Crystal & Symmetry & Case & Theory & Remark & Result \\
\hline
NiAgPd2In2 & P3m1 & - & HISS & - & density of electronic states g(E) within roughly 0.2 eV on either side of the Fermi level 0.301 states/eV per atom \\
Cd$_2$Pb & Fm-3m, cubic & - & r2SCAN+D3(BJ) & - & density of electronic states g(E) within roughly 0.2 eV on either side of the Fermi level 0.291 states/eV per atom; Fermi-surface average of v$_F$ 10.07 10⁵ m/s \\
La2PtP2 & P63/mmc & on the lattice of La2PtAs2 & r²SCAN & - & density of electronic states g(E) within roughly 0.2 eV on either side of the Fermi level 0.147 states/eV per atom \\
Ta2WMo6 & C2/m & - & r²SCAN & - & density of electronic states g(E) within roughly 0.2 eV on either side of the Fermi level 0.463 states/eV per atom \\
Hg5S2Se2Te & C2/m & - & AM05 & - & density of electronic states g(E) within roughly 0.2 eV on either side of the Fermi level 0.348 states/eV per atom \\
Cr$_5$Mn & Cmmm, orthorhombic & - & GGA-PBEsol & doubtful & density of electronic states g(E) within roughly 0.2 eV on either side of the Fermi level 0.906 states/eV per atom; maximum spin magnetic moment on a single atom 0.452 Bohr magnetons \\
La2Ni3MnSi4 & P-4m2 & on the lattice of La2Ni3MnGe4 & DFT-LDA & - & density of electronic states g(E) within roughly 0.2 eV on either side of the Fermi level 0.631 states/eV per atom; maximum spin magnetic moment on a single atom 2.668 Bohr magnetons \\
TiPtGe$_2$ & Pmc2$_1$, orthorhombic & - & r²SCAN & - & density of electronic states g(E) within roughly 0.2 eV on either side of the Fermi level 0.504 states/eV per atom \\
W2S3 & P21/m & -0.5% biaxial strain in the (001) plane & GFN1-xTB (tight binding) & - & density of electronic states g(E) within roughly 0.2 eV on either side of the Fermi level 0.317 states/eV per atom; energy difference ΔE with respect to the unstrained lattice 0.616 meV/atom; mean in-plane stress σ$_∥$ (positive = tensile) -0.954 GPa \\
Al$_2$TaC$_2$ & Immm, orthorhombic & under 1.5 GPa pressure & GGA-PBEsol & - & density of electronic states g(E) within roughly 0.2 eV on either side of the Fermi level 0.392 states/eV per atom \\
Sc$_5$Pt$_4$Li & P4/mmm, tetragonal & -1.6% biaxial strain parallel to (001) & r²SCAN & - & density of electronic states g(E) within roughly 0.2 eV on either side of the Fermi level 0.701 states/eV per atom; mean in-plane stress σ$_∥$ (positive = tensile) -2.567 GPa \\
Hf$_2$Nb$_2$WC$_5$ & R3m, rhombohedral & -0.8% biaxial strain parallel to (0001) & r²SCAN & - & density of electronic states g(E) within roughly 0.2 eV on either side of the Fermi level 0.255 states/eV per atom; energy difference ΔE with respect to the unstrained lattice 2.876 meV/atom; mean in-plane stress σ$_∥$ (positive = tensile) -5.053 GPa \\
PtAg & R-3m, rhombohedral & -0.5% biaxial strain parallel to (0001) & r²SCAN & - & density of electronic states g(E) within roughly 0.2 eV on either side of the Fermi level 0.597 states/eV per atom; Fermi-surface average of v$_F$ 6.048 10⁵ m/s; energy difference ΔE with respect to the unstrained lattice 0.803 meV/atom; mean in-plane stress σ$_∥$ (positive = tensile) -1.655 GPa \\
CsCl-type RhIn & - & uniaxially strained by +1% along [111] & PBEsol+SOC & - & density of electronic states g(E) within roughly 0.2 eV on either side of the Fermi level 0.628 states/eV per atom; Fermi-surface average of v$_F$ 3.745 10⁵ m/s \\
Y2MgAl & P4/mmm & - & HSE12 & - & density of electronic states g(E) within roughly 0.2 eV on either side of the Fermi level 0.296 states/eV per atom; Fermi-surface average of v$_F$ 6.294 10⁵ m/s \\
Nb$_4$Al & Fmmm, orthorhombic & - & optB88-vdW & - & density of electronic states g(E) within roughly 0.2 eV on either side of the Fermi level 0.986 states/eV per atom \\
MnAu$_2$Ag$_6$ & P-1, triclinic & uniaxially strained by +1% along [100] & WC & - & density of electronic states g(E) within roughly 0.2 eV on either side of the Fermi level 0.348 states/eV per atom; spin polarization near the Fermi level -19.93 %; maximum spin magnetic moment on a single atom 4.029 Bohr magnetons \\
TiPtSe$_2$Te$_2$ & P3m1, trigonal & uniaxially strained by -1.5% along [1-100] & rev-vdW-DF2 & - & density of electronic states g(E) within roughly 0.2 eV on either side of the Fermi level 0.415 states/eV per atom; energy difference ΔE with respect to the unstrained lattice 1.345 meV/atom; uniaxial stress σ (positive in tension) -1.233 GPa \\
Hf$_2$AuAl & I4/mmm, tetragonal & - & GW (G0W0 from PBE) & - & density of electronic states g(E) within roughly 0.2 eV on either side of the Fermi level 0.882 states/eV per atom; Fermi-surface average of v$_F$ 4.096 10⁵ m/s \\
PtRhNiAl$_3$ & P4mm, tetragonal & uniaxially strained by -2.4% along [110] & r²SCAN & - & density of electronic states g(E) within roughly 0.2 eV on either side of the Fermi level 0.310 states/eV per atom; energy difference ΔE with respect to the unstrained lattice 3.902 meV/atom; uniaxial stress σ (positive in tension) -4.048 GPa \\
LaNiGa3 & I4mm & +0.75% uniaxial strain along [001] & r²SCAN & - & density of electronic states g(E) within roughly 0.2 eV on either side of the Fermi level 0.468 states/eV per atom; energy difference ΔE with respect to the unstrained lattice 0.321 meV/atom; uniaxial stress σ (positive in tension) 0.756 GPa \\
Au$_8$In & I4/mmm, tetragonal & - & LDA (VWN) & doubtful & density of electronic states g(E) within roughly 0.2 eV on either side of the Fermi level 0.340 states/eV per atom \\
Pt$_2$Cu$_3$Ga$_2$ & R3m, rhombohedral & uniaxially strained by +1.5% along [0001] & WC & - & density of electronic states g(E) within roughly 0.2 eV on either side of the Fermi level 0.406 states/eV per atom \\
ScTiPd & P-62m, hexagonal & same cell size and shape as ScTiNi & HSE & - & density of electronic states g(E) within roughly 0.2 eV on either side of the Fermi level 0.441 states/eV per atom \\
K$_2$ZrTaO$_6$ & Fm-3m, cubic & - & r²SCAN & - & density of electronic states g(E) within roughly 0.2 eV on either side of the Fermi level 0.519 states/eV per atom; G$_{VRH}$ 97.89 GPa; Young's modulus E in the Hill approximation 246.5 GPa; elastic stiffness constant C$_{11}$ 370.6 GPa; elastic stiffness constant C$_{12}$ 70.37 GPa; elastic stiffness constant C$_{44}$ 73.04 GPa \\
GaB$_2$As$_2$Sb & Imm2, orthorhombic & +1% biaxial strain parallel to (100) & mTASK & - & density of electronic states g(E) within roughly 0.2 eV on either side of the Fermi level 0.062 states/eV per atom \\
La4In2O & I4/mmm & - & r²SCAN & - & density of electronic states g(E) within roughly 0.2 eV on either side of the Fermi level 0.592 states/eV per atom; G$_{VRH}$ 26.04 GPa; Young's modulus E in the Hill approximation 67.65 GPa; elastic stiffness constant C$_{11}$ 108.8 GPa; elastic stiffness constant C$_{12}$ 38.30 GPa; elastic stiffness constant C$_{13}$ 36.21 GPa \\
BaCrSe$_3$ & Pm-3m, cubic & same cell size and shape as BaMoSe$_3$ & GGA-PBEsol & - & density of electronic states g(E) within roughly 0.2 eV on either side of the Fermi level 1.056 states/eV per atom; spin polarization near the Fermi level 70.14 %; G$_{VRH}$ 8.82 GPa; Young's modulus E in the Hill approximation 25.05 GPa; elastic stiffness constant C$_{11}$ 57.21 GPa; elastic stiffness constant C$_{12}$ 48.94 GPa \\
ordered CoS$_{0.25}$Te$_{0.75}$ & P4mm, tetragonal & - & r2SCAN+rVV10 & - & density of electronic states g(E) within roughly 0.2 eV on either side of the Fermi level 1.008 states/eV per atom \\
ScPd6Pb2 & P-62m & - & GGA-PBEsol & - & density of electronic states g(E) within roughly 0.2 eV on either side of the Fermi level 0.319 states/eV per atom; G$_{VRH}$ 36.45 GPa; Young's modulus E in the Hill approximation 100.1 GPa; elastic stiffness constant C$_{11}$ 203.4 GPa; elastic stiffness constant C$_{12}$ 117.8 GPa; elastic stiffness constant C$_{13}$ 103.9 GPa \\
ZrNb3Fe & R3m & - & WC & - & density of electronic states g(E) within roughly 0.2 eV on either side of the Fermi level 0.976 states/eV per atom \\
B2Sb3N4P & I-4m2 & - & rMS-RPBEl & - & density of electronic states g(E) within roughly 0.2 eV on either side of the Fermi level 0.304 states/eV per atom \\